We ran HSE06@PBE on the (010) surface plane of orthorhombic tantalum(V) oxide (Ta₂O₅) in Cmmm (12.9 Å thick film) and found that its theoretical electronic band gap is 2.82 eV. In the lab, bulk Ta2O5 (phase not stated) shows a band gap of 4.0 eV (approximate). When a F atom occupying an O lattice site (F_O) (next to 3 Ca and 3 Sr) in trigonal CaSr₂O₃ in P-3m1 (biaxial ε_∥ = -2.4% in (0001) ({111} in cubic indices), 1/12 substitution) is calculated with DFT-PBEsol (remark: doubtful), the cell spin magnetic moment is 0.438 Bohr magnetons and the maximum site-projected spin moment is 0.011 Bohr magnetons. We ran DFT-PBEsol on rhombohedral Al₂Ru₄TaTi in R-3m and found that its elastic modulus C33 is 394.7 GPa, its elastic modulus C44 is 112.0 GPa, its Hill-averaged Poisson ratio is 0.299, its polycrystalline P-wave velocity is 6.216 km/s, its shear sound speed (polycrystalline) is 3.331 km/s and its Debye temperature from elastic constants is 459.2 K. When the (001) surface plane of eta-diiron carbide (5.6 Å thick film) is calculated with DFT-PBE, the density of states within about 0.2 eV of the Fermi energy is 0.822 states/eV per atom, the degree of spin polarisation around E_F is -62.03 % and the maximum site-projected spin moment is 2.235 Bohr magnetons. When a N atom occupying an O lattice site (N_O) (site 4 of 4) in monoclinic ordered Ba₀.₅Sr₀.₅TiO₃ in Cm (4.17% N substitution) is calculated with DFT-PBE (remark: doubtful), the maximum site-projected spin moment is 0.473 Bohr magnetons. When a neutral vacant Sc site (Vac_Sc) in thortveitite-type scandium pyrosilicate (33-atom supercell) is calculated with r²SCAN+rVV10, the cell spin magnetic moment is 3 Bohr magnetons and the maximum site-projected spin moment is 0.463 Bohr magnetons. When the (010) surface plane of orthorhombic CoMnSi in Pnma (3.5 Å thick film) is calculated with DFT (r2SCAN), the vacuum work function is 4.51 eV. We ran hybrid DFT (HSE06) on rhombohedral ordered Cd₀.₅Hg₀.₅S₀.₅Se₀.₅ in R3m (ε_biaxial = -3%, strain plane (0001) in the ordered-cell basis) and found that its theoretical largest spacing between adjacent energy levels near the Fermi level is 0.759 eV and its theoretical occupied-unoccupied gap is 0.759 eV. We ran DFT (r2SCAN) on the (100) surface of ZrO2 in P42/nmc (5.4 Å film) and found that its ⟨d_NN⟩ is 2.068 Å, its geometric slab thickness excluding atomic radii is 3.853 Å and its minimum atomic pair distance r_min is 2.045 Å. When a two-dimensional crystal of monoclinic ordered In₀.₅GaAl₀.₅S₃ in Cm (number of layers: 2) is calculated with vdW-DF2 (remark: doubtful), the electron affinity χ is 5.48 eV. We ran DFT-PBEsol on a N atom occupying an O lattice site (N_O) in cubic tungstic oxide (1 out of 24) and found that its unit-cell parameter a is 3.815 Å, its mean distance between the dopant and its 2 nearest neighbours is 1.920 Å and its relative change in mean atomic volume is 0.567 %. When the (11-20) surface plane of trigonal ordered Ga₀.₅Al₀.₅N in P3m1 (4.8 Å thick film) is calculated with HSE06@PBE, the theoretical direct gap E_g,dir is 2.721 eV.